Calculated properties

When the (101) surface of Mg5Te4S (space group I-4m2) is calculated with r2SCAN+rVV10, the surface energy is 0.6 J/m².